First-principles data

Measurements on Bi2Se3 (R-3m) find a band gap of 0.3 eV (298 K). Calculations on Bi2Se3 (space group Pnma) with HSE yield a computed lowest direct bandgap of 1.437 eV.